First-principles data

Q: What does r2SCAN+rVV10 give for a substrate-free HfO2 film 4 cation layers thick, cut parallel to the (001) plane of the non-polar Pbcn crystal (indexed on a 4.9 × 5.7 × 5.2 Å cell, bare) (remark: not checked against measurements)?
A: The effective coordination number in cation layer 1 (counted from the surface, mean of both faces) is 4.6 and the effective coordination number in cation layer 2 (counted from the surface, mean of both faces) is 5.8.

Q: What does r2SCAN+rVV10 give for a slab model of the monoclinic ZrO2 (-111) surface (P21/c, free-standing, 5 cation layers) (1×2 cell, bare) (remark: not checked against measurements)?
A: The effective coordination number in cation layer 1 (counted from the surface, mean of both faces) is 5.8, the effective coordination number in cation layer 2 (counted from the surface, mean of both faces) is 6.8 and the effective coordination number in cation layer 3 (counted from the surface, mean of both faces) is 6.7.

Q: What does r2SCAN+rVV10 give for a slab model of the monoclinic Hf0.5Zr0.5O2 (001) surface (P21/c, free-standing, 6 cation layers) (Hf and Zr in alternate planes, in-plane lattice relaxed, with areas as cut, bare) (remark: not checked against measurements; the film left that phase as it relaxed, and what it became depends on the search)?
A: The effective coordination number in cation layer 1 (counted from the surface, mean of both faces) is 5.1, the effective coordination number in cation layer 2 (counted from the surface, mean of both faces) is 6.2 and the effective coordination number in cation layer 3 (counted from the surface, mean of both faces) is 6.5.

Q: What does r2SCAN+rVV10 give for a freestanding (001)-oriented film of θ-phase Al2O3 (C2/m, 6 cation layers thick) (indexed on a 11.8 × 2.9 × 5.6 Å cell, 2×1 cell, with 5 H2O taken up on each face per 34 Å² cell) (remark: not checked against measurements)?
A: The effective coordination number in cation layer 1 (counted from the surface, mean of both faces) is 4.9, the effective coordination number in cation layer 2 (counted from the surface, mean of both faces) is 4.9 and the effective coordination number in cation layer 3 (counted from the surface, mean of both faces) is 4.9.

Task: estimate the r2SCAN+rVV10 result for anatase TiO2 (112) (bulk I41/amd, free-standing slab, 10 cation layers) (bare) (remark: not checked against measurements).
Answer: effective coordination number in cation layer 1 (counted from the surface, mean of both faces) 4.2, effective coordination number in cation layer 2 (counted from the surface, mean of both faces) 5.9, effective coordination number in cation layer 3 (counted from the surface, mean of both faces) 6.0, effective coordination number in cation layer 4 (counted from the surface, mean of both faces) 6.0 and effective coordination number in cation layer 5 (counted from the surface, mean of both faces) 6.0